hexagonal Ru (P63/mmc), (0001) cleavage through a layer of interstitial H, 3.95 H per nm² or 1 per 4 primitive cells of the plane, neutral cell, cut between atomic planes 2.13 Å apart by r2SCAN+rVV10 on r2SCAN geometries (remark: not checked against measurements) → change in rigid work of separation per H atom relative to the pure crystal -1.05 eV, maximum traction under rigid separation (estimated at the r2SCAN peak-traction opening) 38.8 GPa, relative change in maximum cleavage stress with respect to the pristine crystal, estimated at the separation where the r²SCAN traction peaks -7.7 %
AlN (P63mc), cleavage through a sheet of interstitial H in the (10-10) plane, wurtzite structure, 12.95 H per nm² or 2 per primitive cell of the plane, neutral cell, cut between atomic planes 1.79 Å apart, with Al and N outermost on both sides by PBEsol on rescaled r2SCAN geometries (remark: not checked against measurements; the guests' form in the crystal is probably only metastable) → change in rigid work of separation per H atom relative to the pure crystal -0.61 eV, maximum traction under rigid separation (estimated at the r2SCAN peak-traction opening) 33.8 GPa, relative change in maximum cleavage stress with respect to the pristine crystal, estimated at the separation where the r²SCAN traction peaks -19.6 %